DFT-PBEsol gives ZnPt7Si2 [No. 139] (remark: without LO-TO splitting) a highest Γ-point phonon frequency of 409 cm^-1.
PET-OMat-S (machine-learned potential) predicts that CoRhRu [No. 107] (remark: without LO-TO splitting) has a highest Γ-point phonon frequency of 252 cm^-1.
DFT-PBEsol gives Pt2HfScSr [No. 119] (remark: without LO-TO splitting) a highest Γ-point phonon frequency of 250 cm^-1.
DFT-PBEsol predicts that AlCu3Ni [No. 160] (remark: without LO-TO splitting) has a highest Γ-point phonon frequency of 317 cm^-1.
DFT-PBEsol predicts that Cu4Ni2Sc [No. 139] (remark: without LO-TO splitting) has a highest Γ-point phonon frequency of 329 cm^-1.
PET-OMAD-S (machine-learned potential) gives B2NP [Pmc21] (remark: without LO-TO splitting) a highest Γ-point phonon frequency of 911 cm^-1.
PET-OMAD-S (machine-learned potential) predicts that Zr3N2 [No. 71] (remark: without LO-TO splitting) has a highest Γ-point phonon frequency of 532 cm^-1.
MACE-MPA-0 (machine-learned potential) gives AlMo6Ti2 [No. 12] (remark: without LO-TO splitting) a highest Γ-point phonon frequency of 305 cm^-1.
SevenNet-l3i5 (machine-learned potential) gives YPd7Si2 [I4/mmm] (remark: without LO-TO splitting) a highest Γ-point phonon frequency of 365 cm^-1.
DFT-PBEsol predicts that La3RhSe2 [I4/mmm] (remark: without LO-TO splitting) has a highest Γ-point phonon frequency of 175 cm^-1.
MACE-MPA-0 (machine-learned potential) gives Ru2MnTa3 [No. 123] (remark: without LO-TO splitting) a highest Γ-point phonon frequency of 198 cm^-1.
DFT-PBEsol predicts that Pd6Ca2Sb3 [No. 189] (remark: without LO-TO splitting) has a highest Γ-point phonon frequency of 224 cm^-1.
PET-OMAD-S (machine-learned potential) gives ZnCd3Te4 [No. 26] (remark: without LO-TO splitting) a highest Γ-point phonon frequency of 185 cm^-1.
PET-MAD-S 1.6 (machine-learned potential) predicts that Al2ZnW [No. 119] (remark: without LO-TO splitting) has a highest Γ-point phonon frequency of 359 cm^-1.
DFT-PBEsol predicts that AgTiZr [No. 107] (remark: without LO-TO splitting) has a highest Γ-point phonon frequency of 247 cm^-1.
DFT-PBEsol gives V3Mo4 [I4/mmm] (remark: without LO-TO splitting) a highest Γ-point phonon frequency of 312 cm^-1.
DFT-PBEsol gives Zn2Ba2O2SeTe [No. 156] (remark: without LO-TO splitting) a highest Γ-point phonon frequency of 570 cm^-1.
PET-OMat-S+D3(BJ) (machine-learned potential) gives Sn2SSe3 [No. 2] (remark: without LO-TO splitting) a highest Γ-point phonon frequency of 286 cm^-1.
PET-OMat-S (machine-learned potential) predicts that AlAg3Au4 [No. 123] (remark: without LO-TO splitting) has a highest Γ-point phonon frequency of 245 cm^-1.
EAM (force field) gives Al7Ag4 [No. 12] (remark: without LO-TO splitting) a highest Γ-point phonon frequency of 281 cm^-1.
DFT-PBEsol predicts that Mg3Rh2Zn4 [C2/m] (remark: without LO-TO splitting) has a highest Γ-point phonon frequency of 327 cm^-1.
DFT-PBEsol gives MoNb8 [No. 139] (remark: without LO-TO splitting) a highest Γ-point phonon frequency of 204 cm^-1.
MACE-MPA-0 (machine-learned potential) predicts that Mn2Ge [No. 189] (remark: doubtful: it relaxed to a cell whose proportions differ from the given one's by over 8%; without LO-TO splitting) has a highest Γ-point phonon frequency of 270 cm^-1.
PET-OMat-S (machine-learned potential) gives Pd8InAl2 [C2/m] (remark: without LO-TO splitting) a highest Γ-point phonon frequency of 300 cm^-1.